crystal	symmetry	system	theory	surface energy σ [J m-2]
Bi<sub>6</sub>SeO<sub>12</sub>	R-3, No. 148	(21-31) facet	r2SCAN meta-GGA	0.39